* LaZr3N5 [C2/m]: r2SCAN ΔH_f -1.80 eV/atom
* NaGeRuO₅ [C2/c, #15]: r2SCAN ΔH_f -1.56 eV/atom
* Cr₄TcMn₅H₁₀ [P4/mmm, #123]: r2SCAN ΔH_f -0.01 eV/atom
* Rb₂HgP [R-3m, #166]: r2SCAN ΔH_f -0.40 eV/atom